Simulation summary

Calculations on Sc₃As₂(010) surface [Pnma] (3.9 Å film) with r²SCAN yield a work function of 3.42 eV. Calculations on substitutional phosphorus on the oxygen site in SrZnO₂ [P3₁21] (1 in 18) with vdW-DF2 (remark: doubtful: it includes the strain energy of another functional's geometry) yield a substitution energy of 5.01 eV.